Computed values

PBE+D3 predicts that the trigonal AlAs$_{2}$Ga$_{2}$Sb (11$\bar{2}$0) surface (space group P3m1, No. 156) (8.3 Å thin film) has an electron affinity of 4.04 eV.
PET-OMAD-S (machine-learned potential) predicts that the tetragonal BiCuOSe (100) surface (space group P4/nmm, No. 129) (5.9 Å thin film) has a surface energy of 0.61 J/m2.